Calculated properties

Within ωB97M-V//ωB97X-D3(BJ), gaseous SbHMe2 (name: hydridodimethylantimony) is found to have a Sb 5p contribution to the orbital from which the electron is removed in vertical ionisation of 61 %, a Sb 5s contribution to the orbital from which the electron is removed in vertical ionisation of 16 %, a C 2p contribution to the orbital from which the electron is removed in vertical ionisation of 13 %, a H 1s contribution to the orbital from which the electron is removed in vertical ionisation of 8 % and a root-mean-square orbital radius r_rms of the electron removed by vertical ionization of 1.8 Å.
Within ωB97M-V//ωB97X-D3(BJ), gaseous SbH2(NCO) (name: dihydrido(isocyanato)antimony) is found to have a Sb 5p contribution to the orbital from which the electron is removed in vertical ionisation of 41 %, a N 2p contribution to the orbital from which the electron is removed in vertical ionisation of 21 %, a Sb 5s contribution to the orbital from which the electron is removed in vertical ionisation of 14 %, an O 2p contribution to the orbital from which the electron is removed in vertical ionisation of 10 %, a H 1s contribution to the orbital from which the electron is removed in vertical ionisation of 10 % and a root-mean-square orbital radius r_rms of the electron removed by vertical ionization of 2.1 Å.
Within ωB97M-V//ωB97X-D3(BJ), gaseous SbO (name: antimony monoxide) is found to have a Sb 5p contribution to the orbital from which the electron is removed in vertical ionisation of 76 %, an O 2p contribution to the orbital from which the electron is removed in vertical ionisation of 21 % and a root-mean-square orbital radius r_rms of the electron removed by vertical ionization of 1.7 Å.